HSE06-D3//r2SCAN+rVV10 gives 1,2,4-triazole adsorbed on amorphous SiO2 with 4.1 Si-CH3 per nm² (coverage 0.69 per nm², intact) (remark: not checked against measurements; one small patch, and a learned potential made the glass) an adsorption energy (negative if bound) of -0.73 eV.

CCSD(T)//ωB97X-D3(BJ) predicts that MoF5 + Zn(C2H5)2 → Mo(C2H5)F4 + Zn(C2H5)F (gas-phase ligand exchange) (remark: not checked against measurements) has a reaction enthalpy at 298 K of -54.0 kJ/mol.

PBEsol on HSE06 geometries gives the nitrogen-nitrogen pair (N_{i}–N_{i}) in monoclinic HfO2 [P2_1/c, monoclinic] (charge -1, spin 1/2, about Ci symmetry, nucleus: O with 4 Hf at 2.13 to 2.35 Å, 2.57 Å from the atom with the most spin, mean of 2 alike) an isotropic ¹⁷O hyperfine coupling a of -0.96 MHz, an axial ¹⁷O hyperfine coupling b (A∥ = a + 2b) of -0.60 MHz, a quadrupole coupling eQVzz/h of ¹⁷O of 0.42 MHz and a net spin on the atom (in its Voronoi cell) of 0.003 electrons.

r2SCAN+SOC gives Lu3TlC [Pm-3m, cubic] (r2SCAN structure) (remark: its Fermi surface is small, so slight doping could change this greatly) a ballistic conductance per area (across the (001) plane) of 0.0222 ×10¹⁵ S/m², a ballistic conductance per area (across the (110) plane) of 0.0208 ×10¹⁵ S/m² and a ballistic conductance per area (across the (111) plane) of 0.0213 ×10¹⁵ S/m².

r2SCAN ΔSCF on r2SCAN+rVV10 geometries predicts that a Hf atom (in Cl3Hf; bonded to 3 Cl, and to 2 O of the surface) of the adsorbed product of the step O-H* + HfCl4 → O-HfCl3* + HCl on Ge(100)-(2×1), with one OH and one H on each dimer, and every OH on the same side of the row (coverage 0.78 per nm²) (remark: not checked against measurements; the product may have lower forms; less sure, as electrons probably drifted into a level that the hole pulls down; less sure for a transition metal in a compound) has a core-level Hf 4f7/2 binding-energy shift (relative to Hf bonded to 4 Cl in gaseous HfCl4) of -2.87 eV and a final-state (screening) part of the Hf 4f7/2 shift (relative to Hf bonded to 4 Cl in gaseous HfCl4) of -1.54 eV.

r2SCAN+rVV10 on rescaled rev-vdW-DF2 geometries predicts that W substituting for one Ir atom at a depth of 4.4 Å in Al/Ir-terminated IrAl(110) (remark: the same calculation in rev-vdW-DF2 missed its lab check on pure metals) has a substitution energy (W taken from solid W, Ir returned to solid Ir) of 3.27 eV.

r2SCAN on HSE06 geometries gives a hafnium interstitial defect (Hf_{i}) in Si (charge +2, spin 1, about C3v symmetry) (remark: the ground state is unsure) a net spin on all the Hf atoms of 0.54 electrons and a net spin on all the Si atoms of 1.46 electrons.

LDA + Kubo-Greenwood on PBEsol geometries predicts that randomly placed interstitial N atoms in Rh [Fm-3m, cubic] (2.9 per 100 lattice sites, atoms at rest, averaged over directions) (remark: not checked against measurements) has a residual resistivity of 7.0 μΩ cm and a residual resistivity per defect concentration of 2.4 μΩ cm per % of sites.

HSE06 on r2SCAN geometries predicts that an O atom (bonded to 2 In and 2 Ga; 2.77 Å from the defect) at interstitial H (charge -1; as H on metal; nearest metals Ga at 1.6 Å, Ga at 2.2 Å, Ga at 3.2 Å, Ga at 3.3 Å and In at 3.4 Å) in amorphous mixed oxide of indium, gallium and zinc in the atomic proportions 1:4:1 (remark: such values missed their lab check; a learned potential made the glass; usually not the lowest form at this charge; includes a lasting rearrangement of the glass) has a quadrupole coupling C_Q of ¹⁷O of -1.83 MHz.

r2SCAN-D4//ωB97X-D3(BJ) predicts that the gas-phase dissociative electron attachment e⁻ + c-C4H7F → C4H6F⁻ (SMILES F[C]1CCC1) + H (parent molecule: fluorocyclobutane) (remark: not checked against measurements) has a thermochemical threshold energy at 0 K of 3.80 eV.

GGA-PBEsol predicts that Pt-Al divacancy in PtAl [P2_13, cubic] (remark: not checked against measurements) has a binding energy (positive if they attract) (Al vacancy and Pt vacancy) of 0.30 eV.

RPBE on r2SCAN+rVV10 geometries predicts that single Y atom on defective monolayer h-BN (free-standing, 4-atom vacancy: one N and its three first neighbours) (remark: the same calculation in r2SCAN+rVV10 missed its lab check) has a binding energy (at its deepest site, against the free atom, positive if bound) of 11.03 eV, an energy relative to the free atom (at the transition state for passing through) of -11.05 eV, an energy relative to an adatom on the pristine sheet (at its deepest site) of -11.08 eV and an energy relative to an adatom on the pristine sheet (at the transition state for passing through) of -11.11 eV.

DFT-LDA gives t-Hf0.5Zr0.5O2:Sc (P42/nmc) with 12.5% Sc on the cation sublattice and 3.12% charge-compensating V_O on the O sublattice (clamped to the polar phase's (111) plane at -2% biaxial strain, in its own lowest orientation, one quasi-random Hf14Zr14Sc4O62 cell) (remark: the same calculation in r2SCAN+rVV10 missed its lab check) a mean static permittivity (at fixed strain) of 31.2, a static permittivity normal to the film (at fixed strain, with its fourfold axis at about 55° to the film's normal) of 36.4, a lowest principal static permittivity (at fixed strain) of 23.2, a middle principal static permittivity (at fixed strain) of 28.8 and a highest principal static permittivity (at fixed strain) of 41.5.

rev-vdW-DF2 gives TiCp adsorbed on Si-terminated C49-TiSi2(021) (axes a < c < b) a shortest bond from adsorbate Ti to surface Si of 2.52 Å, a shortest bond from adsorbate Ti to surface Ti of 2.92 Å, a longest Ti-C bond length within the adsorbate of 2.38 Å and a longest C-C bond length within the adsorbate of 1.43 Å.

optB88-vdW on rev-vdW-DF2 geometries gives an ordered monolayer of the thiol C10H5F17S (R-SH → RS* + ½ H2, R = 1H,1H,2H,2H-perfluorodecyl) on unmodified ruthenium (0001) (remark: this kind of calculation missed its lab check) a packing density with the lowest energy per molecule (out of 2.27, 2.65 and 3.17) of 2.65 molecules/nm².

r2SCAN with semicore states predicts that an In atom (bonded to 4 O at 2.05 to 2.15 Å) in amorphous mixed oxide of indium, gallium and zinc in the atomic proportions 10:1:1 (defect-free, quenched sample 3) (remark: such values missed their lab check, which had only other elements; a learned potential made the glass) has a quadrupole coupling C_Q of ¹¹⁵In of 207 MHz.

r²SCAN predicts that C [Fd-3m, cubic] (in compression along [110], other stresses relaxed) has a strain energy (at 12% compressive strain) of 396.0 meV/atom, a strain energy (at 14% compressive strain) of 563.0 meV/atom, a strain energy (at 16% compressive strain) of 768.1 meV/atom, a strain energy (at 18% compressive strain) of 1015.7 meV/atom, a strain energy (at 20% compressive strain) of 1308.2 meV/atom and a strain energy (at 22% compressive strain) of 1641.7 meV/atom.

rev-vdW-DF2 gives RuO(OH)* → RuO2* + H* on the Al-terminated RuAl(100) surface (remark: this method missed its lab check) an activation barrier from the adsorbed reactant of 1.00 eV.

optB88-vdW//r2SCAN+rVV10 gives the reaction Ru(dmbd)(CO)3 → Ru(dmbd)(CO)2* + CO (Ru(dmbd)(CO)3 = tricarbonyl(2,3-dimethylbutadiene)ruthenium) at a full inhibitor layer of acetic acid (bound by AcOH + NH2* → C2H3O2* + NH3; 4.3 per nm²) on amorphous Si3N4 with 4.3 NH2 and 4.3 NH per nm² (1.16 nm² cell) (remark: not checked against measurements; its edge-sharing tetrahedra may be unusually reactive; one patch of a glass that a learned potential made; the slab has a lower form) a reaction energy (from the separated reactants to the separated products) of 1.68 eV.

binary-encounter-Bethe (BEB) theory on Hartree-Fock orbitals with an ωB97M-V threshold predicts that gaseous HfCl2(NEtMe) (name: dichloro(ethylmethylamido)hafnium) (remark: not checked against measurements; Hartree-Fock's electronic state may differ from DFT's) has a total electron-impact ionization cross section at 8 eV of 0.195 Å², a total electron-impact ionization cross section at 10 eV of 0.562 Å², a total electron-impact ionization cross section at 12 eV of 1.08 Å², a total electron-impact ionization cross section at 15 eV of 3.07 Å², a total electron-impact ionization cross section at 20 eV of 7.67 Å² and a total electron-impact ionization cross section at 30 eV of 14.0 Å².

rev-vdW-DF2 predicts that gaseous Ga(C17H32N3)(Me)2 (C17H32N3 has SMILES CCN(CC)C(=NC1CCCCC1)[N-]C1CCCCC1) (from the crystal with space group C2/c, 2 formula units per primitive cell, hypothetical packing copied from the Al analogue) has a dipole moment of 3.79 D, a mean Ga-N bond length of 2.037 Å and a mean Ga-C bond length of 1.978 Å.

transition-state theory on r2SCAN+rVV10 predicts that the reaction Mo(CO)6 → Mo(CO)5* + CO* at a full inhibitor layer of (dimethylamino)trimethylsilane (bound by SiMe3(NMe2) → SiC5H14N* + ½ H2; 2.0 per nm²) on bare Mo(110) slab (1.54 nm² cell, gas at 10 Pa) (remark: not checked against measurements; from a constrained structure, not a true saddle; its electronic state is in doubt; the inhibitors move aside, over an unknown barrier; the rate leaves out the wait in a deeper state, so may be far too fast; the top may be a constrained point on the way into the layer; with estimated vibrations) has a log10 of the net rate per site in s⁻¹, ignoring competing reactions (150 °C) of -4.9, a log10 of the net rate per site in s⁻¹, ignoring competing reactions (250 °C) of -4.3 and a log10 of the net rate per site in s⁻¹, ignoring competing reactions (350 °C) of -3.9.

r2SCAN+rVV10 gives single rhenium adatom on suspended monolayer MoTe2 (1H polytype) without defects (at its deepest site) a distance from the sheet's mid-plane of 0.00 Å, a Bader charge of Re of 0.05 e, a Hirshfeld moment of Re of 0.32 μB, a net spin moment of 1 μB, a shortest Re-Mo distance of 2.59 Å and a shortest Re-Te distance of 2.68 Å.

r2SCAN + Landauer transport gives the antiphase boundary on (0 0 1) with displacement vector 1/2[1 0 0] in fluorite AuAl2 (remark: this method missed its lab check on pure metals' clean boundaries) a specific resistance of 0.604 fΩ m², a mean electron reflection probability of 30.7 % and a Landauer conductance per area of 0.5076 ×10¹⁵ S/m².

r²SCAN predicts that H at the coincidence interface of Ru(0001) with O-terminated α-quartz SiO2(0001) (most stable site, one solute atom per 0.82 nm², matched at 13:4 surface cells, rotated by 13.9°, SiO2 strained by -0.9% and -0.9%) (remark: an idealized interface, with no sites tried inside the SiO2) has a shortest H-Ru distance from the solute of 1.83 Å, a shortest H-O distance from the solute of 2.51 Å, a Bader charge of the H solute of -0.22 e and a Voronoi volume of the H solute of 12.2 Å³.

ωB97M-V//ωB97X-D3(BJ) gives the gas-phase ion-pair formation e⁻ + AlMe(NH3) → Al(NH3)⁺ + CH3⁻ + e⁻ (remark: not checked against measurements) a thermochemical threshold energy at 0 K of 7.71 eV.

PBE0-D3(BJ)/SMD//B3LYP-D4 with no outer waters gives the aqueous conversion of [Cu(C4H4NO2)(H2O)4]⁺ (square pyramidal, doublet, ligand bound by 1 amide N) to [Cu(C4H4NO2)(H2O)3]⁺ (square planar, doublet, ligand bound by 1 amide N) (balanced by liquid water; ligand, in any protonation state: succinimidate) (remark: not checked against measurements) a standard Gibbs energy change at 25 °C of 7.7 kJ/mol.

LDA on r2SCAN+rVV10 geometries predicts that a freestanding Hf0.5Zr0.5O2 membrane with (101) faces and 5 cation layers, derived from the tetragonal P42/nmc polymorph (indexed on a 3.6 × 3.6 × 5.2 Å cell, Hf and Zr in alternate planes, with 3 HCl taken up on each face per 45 Å² cell) (remark: not checked against measurements; it may have no barrier to the lower form; only metastable) has a surface energy (mean of both faces, relative to the crystal and free HCl at 0 K) of -0.27 J/m2, an energy relative to the bulk monoclinic (P21/c) phase and free HCl at 0 K of 7.7 meV per cation and an energy change from the bare film (per HCl taken up, negative if favorable) of -1.611 eV.

scalar-relativistic r2SCAN predicts that an isolated system of one neutral zirconium atom and one neutral technetium atom (lowest electronic state found, spin-unrestricted) has a net number of unpaired spins (0.9 Å apart) of 1, a net number of unpaired spins (1 Å apart) of 1, a net number of unpaired spins (1.1 Å apart) of 1, a net number of unpaired spins (1.2 Å apart) of 1, a net number of unpaired spins (1.3 Å apart) of 1 and a net number of unpaired spins (1.4 Å apart) of 1.

RPBE//PBE0-D3(BJ) gives the gas-phase reaction Co(EtCp)2 → Co + [CH3][CH2][C]1[CH][CH][CH][CH]1[CH]1[CH][CH][CH][C]1[CH2][CH3] (remark: the same calculation in ωB97M-V missed its lab check on main-group barriers; the saddle lies below the separated products; a ground state's spin is unsure; a bond opens before this saddle, over an unknown barrier; the products need a change of spin) an activation enthalpy at 298 K (one step) of 249.0 kJ/mol.

ωB97M-V/SMD//B3LYP-D4 with 12 explicit outer waters plus a DLPNO-CCSD(T) correction found without them predicts that the aqueous equilibrium [Ta(C2O4)(OH)3(H2O)] + C2H2O4 ⇌ [TaO(C2HO4)(C2O4)(H2O)2] + H2O (ligand, in any protonation state: oxalate) (remark: not checked against measurements, and ωB97M-V/SMD's mean absolute error on binding constants is 1.8 log units) has a log10 of the equilibrium constant at 25 °C of 8.4.

LAK on r2SCAN geometries predicts that an H atom (neighbours Zn at 1.81 Å (which has 4 O), In at 2.05 Å (5 O); nearest O at 2.29 and 2.46 Å) with the most spin in its sphere at interstitial H (charge 0; as H on metal; nearest metals Zn at 1.8 Å, In at 2.0 Å, Zn at 2.8 Å, Zn at 2.9 Å and Zn at 3.0 Å) in amorphous In-Zn oxide (In:Zn = 1:5) (remark: a learned potential made the glass; the structure isn't a minimum in HSE06; this form is never the stable one in HSE06) has a net s spin on the atom (in its PAW sphere) of 0.217 electrons.